{"compound": "monoclinic FeCu₂O₃", "space_group": "Pc", "method": "PBE+U", "highest spin moment of any atom [μB]": 4.250}